DFT results

Formula	Symmetry	Case	Functional	Remark	Result
β-gallium oxide	C2/m	substitutional Fe impurity at the Ga site complexed with a substitutional Ca impurity at the Ga site, energetically preferred configuration in each charge state	HSE06	the supercell may bias an open shell's anisotropy; not checked against measurements	Fermi level above E_V at which the stable charge state changes between +1 and 0, for a hydrostatic volume change of -1.5% 0.661 eV; Fermi level above E_V at which the stable charge state changes between +1 and 0, for a hydrostatic volume change of +1.5% 0.564 eV; CTL (+1/0) referenced to the valence band edge, -2% in-plane biaxial strain on (001) 0.717 eV; CTL (+1/0) referenced to the valence band edge, +2% in-plane biaxial strain on (001) 0.407 eV; CTL (+1/0) referenced to the valence band edge at -1% strain, uniaxial loading along [100] 0.667 eV; CTL (+1/0) referenced to the valence band edge at +1% strain, uniaxial loading along [100] 0.552 eV
wurtzite GaN	P63mc	Mn on Ga's site next to interstitial F, in its lowest form at each charge	HSE06	not checked against measurements	Fermi level above E_V at which the stable charge state changes between 0 and -1, for a hydrostatic volume change of -1.5% 1.142 eV; Fermi level above E_V at which the stable charge state changes between 0 and -1, for a hydrostatic volume change of +1.5% 1.060 eV; CTL (0/-1) referenced to the valence band edge, -2% in-plane biaxial strain on (001) 1.190 eV; CTL (0/-1) referenced to the valence band edge, +2% in-plane biaxial strain on (001) 0.878 eV; (0/-1) charge transition level above the VBM at -1% strain under uniaxial stress along [100], most favorable defect orientation 1.089 eV; (0/-1) charge transition level above the VBM at +1% strain under uniaxial stress along [100], most favorable defect orientation 1.041 eV
rhombohedral perovskite lanthanum aluminate	-	substitutional Mn impurity at the Al site, energetically preferred configuration in each charge state	HSE06	rough, as the host's stress is far from linear; the supercell may bias an open shell's anisotropy; not checked against measurements	Fermi level above E_V at which the stable charge state changes between +1 and 0, for a hydrostatic volume change of -1.5% 2.690 eV; Fermi level above E_V at which the stable charge state changes between +1 and 0, for a hydrostatic volume change of +1.5% 2.492 eV; CTL (+1/0) referenced to the valence band edge, +2% in-plane biaxial strain on (001) 2.286 eV; (+1/0) charge transition level above the VBM at -1% strain under uniaxial stress along [100], most favorable defect orientation 2.497 eV; (+1/0) charge transition level above the VBM at +1% strain under uniaxial stress along [100], most favorable defect orientation 2.509 eV
4H-SiC	P63mc	Ge on Si's site next to a vacancy of C, in its lowest form at each charge	HSE06	not checked against measurements	Fermi level above E_V at which the stable charge state changes between +2 and +1, for a hydrostatic volume change of -1.5% 1.659 eV; Fermi level above E_V at which the stable charge state changes between +2 and +1, for a hydrostatic volume change of +1.5% 1.695 eV; CTL (+2/+1) referenced to the valence band edge, +2% in-plane biaxial strain on (001) 1.563 eV; (+2/+1) charge transition level above the VBM at -1% strain under uniaxial stress along [100], most favorable defect orientation 1.575 eV; (+2/+1) charge transition level above the VBM at +1% strain under uniaxial stress along [100], most favorable defect orientation 1.644 eV